{"formula": "aqueous Si–N bond cleavage in Si(NH₂)₃-NHSi(NH₂)₃ (Si3N4 cluster model) by H2O with the assistance of H₃PO₄", "case": "3 additional explicit water molecules, 1 M etchant, associative mechanism", "xc": "r2SCAN-D4/SMD//B3LYP-D4", "remark": "this method missed its lab check; probably overstates the barrier, as another protonated group would leave first; ωB97M-V's Si-N barriers are far below those from measured etch rates", "ΔG‡(25 °C, largest rise from reactants or any earlier minimum, incl. off-path) [kJ mol⁻¹]": 40.8, "log10 of the per-bond transition state theory rate in s⁻¹ at 25 °C in 1 M etchant": 5.6}